r²SCAN+rVV10 gives TlInHfBr6 (P-31c) a shortest Hf–Br bond length of 2.61 Å, a shortest In–Br bond length of 3.22 Å and a shortest Tl–Br bond length of 3.27 Å.